{"compound": "low-density non-crystalline InGaZnO4 (mass density 4.75 g/cm³)", "system": "O atom (bonded to 2 In and 1 Zn at 2.06 to 2.09 Å), non-defective cell, melt-quench realization 4", "method": "HSE06 on r²SCAN geometries", "remark": "such values missed their lab check; a learned potential made the glass", "oxygen-17 quadrupolar coupling C_Q [MHz]": 6.60}